Task: estimate the hybrid DFT (HSE06) result for monoclinic C10H7N3O5Zn (Cc).
Answer: computed smallest direct gap 4.68 eV and computed Eg^SOC 4.66 eV